r²SCAN ΔSCF gives the O atom (of those within 4 Å) whose 1s level changes most at an O vacancy (charge 0) in amorphous In-Ga-Zn oxide (In:Ga:Zn = 5:1:6) (remark: not checked against measurements; a learned potential made the glass; some sites may ionize in a larger cell; some sites include a lasting rearrangement of the glass) an O 1s core-level binding energy shift relative to the O average in the defect-free film, averaged over the 5 sites bonded to 1 In and 3 Zn of 0.10 eV.
HSE06 gives boron at the silicon position paired with hafnium at the silicon position (B_Si–Hf_Si) in β-Si₃N₄ (charge 0, spin 1/2, about Cs symmetry, nucleus: Hf with 5 N at 1.97 to 2.62 Å, part of the defect, 2.04 Å from the atom with the most spin) a local spin population from Voronoi analysis of -0.009 electrons, a spin-up minus spin-down s occupation in the atom's PAW sphere of -0.001 electrons, an atomic p spin population ρp (PAW sphere) of 0.002 electrons and a d-orbital spin population in the atom's PAW sphere of -0.014 electrons.
r2SCAN predicts that AlCo (space group #221) (under (112)[-1-11] shear, all other stress components relaxed) has a shortest Co–Co bond length at peak stress among bonds present in the unstrained crystal of 2.64 Å, a d_max(Co–Co) at peak stress over the neighbour pairs of the undeformed lattice of 3.32 Å, a shortest Al–Al bond length at peak stress among bonds present in the unstrained crystal of 2.64 Å, a d_max(Al–Al) at peak stress over the neighbour pairs of the undeformed lattice of 3.32 Å, a shortest Co–Al bond length at peak stress among bonds present in the unstrained crystal of 2.43 Å and a longest Co-Al distance at maximum stress among pairs that are neighbours in the undeformed lattice of 2.56 Å.
rev-vdW-DF2 with spin-orbit coupling predicts that an antiparallel bilayer of CdI2-type ZnBr2 on GaSe in AbbA CbA stacking (site order bottom to top, uppercase = anion, coherently strained layers) (remark: not checked against measurements) has an E_VBM − E_vac (top-side vacuum, k at 0.21 of Γ→K) of -5.862 eV, a VBM weight on layer 1 from the bottom of 94 %, a VBM weight on layer 2 from the bottom of 6 %, an EC(Γ) − E_vac,top of -4.079 eV, a fraction of the CBM state localized on layer 1 from the bottom of 74 % and a fraction of the CBM state localized on layer 2 from the bottom of 26 %.
r²SCAN+rVV10 gives layered hexagonal (held flat) ZnO with Be on 25% of the cation sites (clamped to the wurtzite phase's (0001) plane at -2% biaxial strain, one quasi-random Zn36Be12O48 cell) (remark: not checked against measurements) a unit-cell parameter a of 3.027 Å and a cell length c of 5.399 Å.
ωB97X-D3(BJ) predicts that the gas-phase protolysis SiH(N(CH3)2)3 + N2H4 → SiH(N(CH3)2)2(NHNH2) + HN(CH3)2 has a Δ‡S at 298 K and 1 bar (singlet PES, referenced to separated reactants) of -187.6 J/(mol K) and a ZPE contribution to ΔH‡ relative to the separated reactants on the singlet surface of 0.9 kJ mol⁻¹.
r²SCAN-D4/SMD//B3LYP-D4 gives the scission by HF(aq) with HCl(aq) of the Si–N bond in the Si(NHSiH₃)₂(NH₂)-NH₂ cluster model of SiN_x (associative route in 1 M pre-associated etchant with 3 extra explicit solvent waters) (remark: this method missed its lab check) a ΔG of the reactant complex vs. separated reactants (25 °C) of -28.5 kJ mol⁻¹, an activation free energy from the separated reactants to the first transition state (Si–F bond formation) at 25 °C of -13.3 kJ mol⁻¹, a G(adduct intermediate) − G(separated reactants) at 25 °C of -109.3 kJ mol⁻¹, a G(TS2) − G(separated reactants) for the Si–N bond-breaking step at 25 °C of -51.6 kJ mol⁻¹ and a Gibbs free energy of the product complex relative to the separated reactants at 25 °C of -149.4 kJ mol⁻¹.
ωB97M-V/SMD//B3LYP-D4 gives the first transition state in the aqueous cleavage of the B-O bond of B(OH)F-OSi(OH)3 (a cluster model of borosilicate glass) by OH⁻ with N(CH3)4⁺ (3 further explicit waters, etchant at 1 mol/L, its parts already together, associative path; at this point: B-O forms and H transfer) a Wiberg bond index (WBI) for the B-O bond to the departing group of 0.95, an IAO partial charge of the central B of 0.99 e, an intrinsic atomic orbital (IAO) charge of the departing oxygen of -0.89 e and a B-O Wiberg bond order (forming bond) of 0.24.
PBEsol ΔSCF on r²SCAN+rVV10 geometries predicts that a C atom (bonded to 2 H, N and C; one of 2 alike) of intact adsorbed SiH3(NEt2) on amorphous HfO2 with 6.7 OH per nm² (coverage 0.84 per nm²) (remark: not checked against measurements; one small patch, and a learned potential made the glass) has a core-level C 1s binding-energy shift (relative to C bonded to 2 H, N and C in gaseous SiH3(NEt2)) of -1.08 eV.
r²SCAN+rVV10//rev-vdW-DF2 predicts that the elementary step CH₃OH* + Cl* ⟶ CH₃O* + HCl* on Cl-precovered Rh(211) at 5.6 Cl per nm² (slab cell with a surface area of 1.07 nm²) (remark: not checked against measurements; the slab's lower magnetic state isn't used) has a reaction energy with each species adsorbed separately of 1.02 eV.
r²SCAN on HSE06 geometries predicts that Cl on C's site next to vanadium (V, which isn't a vacancy) on Si's site in 4H-SiC (space group P63mc) (4H polytype, charge -1, spin 3/2, on the hexagonal site of C and the hexagonal site of Si, about Cs symmetry, nucleus: C with 3 Si at 1.83 to 1.84 Å and 1 V at 1.99 Å, 1.99 Å from the atom with the most spin, mean of 3 alike) has a local spin population from Voronoi analysis of -0.005 electrons.
r2SCAN gives zinc at the nitrogen position (Zn_N) in Ta₄N₅ (space group #87) (most stable of the symmetry-inequivalent sites) a net Bader charge of zinc of 0.57 e, a magnetic moment on the Zn atom of 0 Bohr magnetons, an Ω_rel of 2.9 Å3, a minimum Zn-N distance of 2.20 Å and a minimum Zn-Ta distance of 2.73 Å.
rev-vdW-DF2//r²SCAN+rVV10 predicts that the reaction Hf* + 4 F* + 3 H2(g) → Hf vacancy + HfH3F(g) + 3 HF(g) at a top Hf atom (originally bonded to 6 F) on HfF₄ (-111) (1.78 nm² slab cell) (remark: r2SCAN+rVV10 missed its lab check on which materials etch) has an overall reaction energy, normalized per atom removed of 9.17 eV.
PBEsol ΔSCF on r²SCAN+rVV10 geometries gives a C atom (in C4H13AlNO; bonded to 2 H, N and C) of the adsorbed product of the step O-AlH2(NEtMe2)* + H2O → O-AlH(OH)(NEtMe2)* + H2 (earlier: AlH3(NEtMe2) binds at O-H and loses H as H2) on hydroxylated α-Al₂O₃(0001) surface with 15.3 bridging OH groups per nm² (at a coverage of 0.73/nm²) (remark: its lab check passed, but had no case like this; the product may have lower forms) a C 1s BE (vs. E_vac of the adsorbate-free surface, one-point calibration to experiment) of 290.05 eV.
PBEsol ΔSCF on r²SCAN+rVV10 geometries gives a C atom (bonded to H and 2 C, and to Si of the surface) of intact adsorbed pyrrole on pristine NiSi(010) in the Pnma setting with b as the smallest lattice parameter (at a coverage of 0.89/nm²) (remark: its lab check passed, but had no case like this; the thin slab distorts; the surface is metastable, as it has a lower form) a C 1s binding energy (referenced to the Fermi level, calibrated to one measured line) of 284.66 eV.
PBEsol ΔSCF on r²SCAN geometries gives an N atom (bonded to 4 Ti at 1.94 to 2.29 Å and 1 La at 2.40 Å; bonded to the added La; 0.3 Å into the electrode from the electrode's outer plane) at La on Ti's site (0.6 Å outside the electrode's outer plane) in a stack of monoclinic ZrO2(010) between TiN(001) electrodes with 5.5 more O per nm² (remark: atoms' shifts narrowly missed their lab check; one small model of the interface) a N 1s binding energy shift with respect to the same atom without the defect of -0.42 eV, an initial-state contribution to the N 1s core-level shift relative to the same atom without the defect of -0.50 eV and a final-state (screening) contribution to the N 1s binding energy shift relative to the same atom in the defect-free structure of 0.08 eV.
r²SCAN-D4/SMD//B3LYP-D4 gives the aqueous cleavage of the Si-O bond of Si(OSiH3)F2-OSiH3 (a cluster model of SiO2) by HF2⁻ (6 further explicit waters, etchant at 1 mol/L, associative path) (remark: this method missed its lab check; in ωB97M-V/SMD it lies below a neighboring minimum, so is no barrier from that side) a Gibbs free energy of TS3 (H transfer) relative to the separated reactants at 25 °C of -7.7 kJ mol⁻¹.
r²SCAN+rVV10 gives a single Au adatom on Ta(110) under 3% of biaxial compression (remark: not checked against measurements) an adatom migration barrier for hopping in the most favourable direction of 0.421 eV.
LDA on r²SCAN+rVV10 geometries gives a substrate-free Hf₀.₅Zr₀.₅O₂ film with a thickness of 6 cation layers, cut parallel to the (010) plane of the polar Pca21 crystal (P ∥ c, alt. Hf/Zr planes, O swapped for NH on both sides, 1 per side per 27 Å²) (remark: not checked against measurements; the bare film is only metastable) a reaction energy ΔE per replacement of O with NH on the pristine film, consuming NH₃ and releasing H₂O (negative if favourable) of 1.372 eV.
r2SCAN gives yttrium at the tin position paired with interstitial hydrogen (Y_Sn–Hᵢ) in tetragonal SnO (charge 0, atom: O with 3 Sn at 2.20 to 2.25 Å and 1 Y at 2.22 Å, 2.2 Å from the defect) a ground-state Bader charge of O of -1.35 e and a defect-induced change in the Bader charge on oxygen of -0.03 e.
r2SCAN gives cobalt at the aluminum position (Co_Al) in rhombohedral perovskite AlLaO₃ (overall spin moment 0 μB when the defect charge is 0, 1 μB when it is -1, metastable arrangement when it is -1) (remark: a lower electronic state was found) a generalised configuration coordinate offset ΔQ between the 0 and -1 charge states of 1.82 amu^½ Å and a largest atomic displacement between the 0 and -1 charge states of 0.12 Å.
CCSD(T)//ωB97X-D3(BJ) gives gaseous PCl2(NHtBu) (name: (tert-butylamino)dichlorophosphine) (remark: not checked against measurements) a vertical ionization energy of 9.47 eV, an adiabatic electron affinity (anion is a weakly bound complex of fragments) of 1.11 eV and an E(neutral) − E(anion) at the optimised anion geometry (weakly bound fragments) of 3.91 eV.
r2SCAN gives a free-standing 0.22 nm thick (100) film of TaC (space group Fm-3m) (1 atomic layer) (remark: this method missed its lab check on elements' work functions; magnetic here, unlike the bulk, perhaps spuriously) a Φ of 4.80 eV.
optB86b-vdW gives a 6-layer stack of BN in Ab Bc Ca Ab Ca Bc stacking (sites labeled bottom to top, uppercase for anions and lowercase for cations) (remark: not checked against measurements) a valence band maximum with respect to the top-surface vacuum level of -5.862 eV and a conduction band edge with respect to the vacuum level above the slab of -1.904 eV.
PBEsol gives one adsorbed Mn atom on an Ti(0001) substrate (remark: the same calculation in r2SCAN+rVV10 missed its lab check on barriers; the program warned about an electronic state; functionals disagree on its spin) a surface exchange barrier of 0.602 eV.
r²SCAN ΔSCF on r²SCAN+rVV10 geometries predicts that an S atom (in C2H6OSSb; bonded to H and Sb) of the adsorbed product of the step O-Sb(OEt)2* + H2S → O-Sb(OEt)(SH)* + EtOH (earlier: Sb(OEt)3 binds at O-H and loses OEt as EtOH) on (101)-oriented α-cristobalite SiO₂ with a single-silanol surface concentration of 4.9 × 10¹⁴ cm⁻² (at a coverage of 0.61/nm²) (remark: not checked against measurements; the product may have lower forms) has a S 2p3/2 initial-state shift vs. S bound to 2 H in H₂S(g) of 0.05 eV.
r2SCAN predicts that an In atom (bonded to 5 O at 2.09 to 2.32 Å) in amorphous ternary oxide containing indium and gallium in a mole ratio of 1 to 2 (non-defective cell, melt-quench realization 5) (remark: such values missed their lab check, which had only other elements; a learned potential made the glass; the sign means little, as η is near 1) has a ¹¹⁵In quadrupolar coupling constant C_Q of 198 MHz and a η (EFG) of 0.92.
RPBE//rev-vdW-DF2 gives AlH3(N(CH3)3) adsorbed on Al/Ir-terminated IrAl(110) precovered with 6.8 Cl per nm² (slab cell with a surface area of 1.02 nm²) (remark: the same calculation in rev-vdW-DF2 missed its lab check on clean surfaces; it may split as it lands) a ΔE_ads (negative for stable adsorption) of -1.86 eV and a change in adsorption energy relative to the clean surface (positive = weaker binding) of 0.89 eV.
r2SCAN gives AlN:Sn (P6_3mc, N_Sn = 6.7×10²⁰ cm⁻³, substitutional on 1.39% of the Al sublattice) (neutral impurities periodically arranged on sites of 3m symmetry, cell dimensions from r2SCAN for the undoped crystal) (remark: not checked against measurements) an average Sn nearest-neighbor distance of 2.153 Å, a shortest distance from Sn to an atom in its first coordination shell of 2.127 Å, a d_max(Sn–NN) of 2.232 Å, a Sn off-centering distance of 0.05 Å, a magnetic moment per dopant atom of 1 Bohr magnetons and a mean NN distance dNN of the replaced atom (undoped host) of 1.891 Å.
HSE06 gives lithium at the zinc position paired with lithium at the zinc position (Li_Zn–Li_Zn) in ZnO (charge -1, spin 1/2, about C1 symmetry, nucleus: O with 4 Zn at 1.95 to 1.99 Å, 3.06 Å from the atom with the most spin) a ¹⁷O HFC principal value Aii (lowest in magnitude) of 1.49 MHz, a ¹⁷O HFC principal value Aii (second largest in magnitude) of 1.60 MHz, a ¹⁷O principal hyperfine coupling constant (largest in magnitude) of -11.0 MHz and a core correction A1c to the ¹⁷O Fermi-contact hyperfine coupling of 3.39 MHz.
r²SCAN+rVV10 gives the band of the antisymmetric deformation of CH3 bonded to Zn (2 modes per cell) at the reacting site after the step Zn(CH3)2(g) + H* → ZnCH3* + CH4(g) (at a surface P atom; with one H on each dimer) on H-covered In0.5Ga0.5P(001)-2×2 (1.3 nm² cell) (remark: not checked against measurements; the product may have lower forms) an IR band intensity per simulation cell (electric field along the surface normal) of 0.1 km/mol.
r²SCAN with half a core hole predicts that an O atom (neighbours Zn at 1.96 Å (which has 4 O), Zn at 2.01 Å (4 O), Zn at 2.02 Å (4 O), In at 2.13 Å (5 O)) in amorphous ternary oxide containing indium and zinc in a mole ratio of 1 to 2 (defect-free, melt-quenched sample 6, broadened by 1 eV, energy scale aligned to the experimental peak of ZnO) (remark: not checked against measurements; a learned potential made the glass) has a maximum cross-section σ_max of the 1st of 2 O K-edge absorption peaks of 1.14 Mb and an absolute height of the 2nd of 2 peaks in the oxygen K-edge absorption spectrum of 0.92 Mb.